First-principles data

| compound | space group | theory | direct-transition absorption onset at α = 1 × 10⁴ cm⁻¹ [eV] | calculated optical absorption onset relative to Eg [eV] | direct-transition absorption onset at α = 10 × 10⁴ cm⁻¹ [eV] | direct absorption coefficient at 589 nm [per μm] | ideal solar cell efficiency η (thickness L = 0.5 μm, direct absorption) [%] |
|---|---|---|---|---|---|---|---|
| SrMoF5 | C2/c | r2SCAN+U shifted to the HSE06 gap | 4.75 | 0.86 | 7.80 | 0.00 | 0.0 |
| KCdMnCl5 | C2/c | r2SCAN+U+rVV10 shifted to the HSE06 gap | 4.80 | 0.22 | 5.48 | 0.00 | 0.0 |
| Mg2FeO4 | Cmmm | r2SCAN+U shifted to the HSE06 gap | 3.20 | 0.14 | 3.58 | 0.00 | 2.6 |
| Cs3NaPt2(CN)8·3H2O | C2/c | r2SCAN+rVV10 shifted to the HSE06 gap | 3.17 | 0.00 | 3.21 | 0.00 | 3.0 |
| YZnF5 | C2/c | r2SCAN shifted to the HSE06 gap | 8.76 | 1.05 | 9.66 | 0.00 | 0.0 |
| La3CBr5 | C2/c | r2SCAN+rVV10 shifted to the HSE06 gap | 3.17 | 0.16 | 3.40 | 0.00 | 2.9 |
| RbGaPaBr6 | P-31c | r2SCAN+rVV10 shifted to the HSE06 gap | 4.72 | 1.33 | 4.86 | 0.00 | 0.1 |
| NiSn(PO4)2 | P21/m | r2SCAN+U shifted to the HSE06 gap | 5.21 | 0.64 | 5.93 | 0.00 | 0.0 |
| TiP2O6F2 | P-3m1 | r2SCAN+rVV10 shifted to the HSE06 gap | 4.51 | 0.43 | 4.86 | 0.00 | 0.0 |
| Li4Mn3Cr(PO4)4 | Pm | r2SCAN+U shifted to the HSE06 gap | 3.73 | 0.00 | 7.78 | 0.00 | 0.3 |
| Bi2(SeO3)3 | P21/c | r2SCAN shifted to the HSE06 gap + spin-orbit coupling | 4.12 | 0.08 | 4.37 | 0.00 | 0.0 |
| hexagonal La(OH)3 | - | r2SCAN shifted to the HSE06 gap | 5.46 | 0.06 | 6.81 | 0.00 | 0.0 |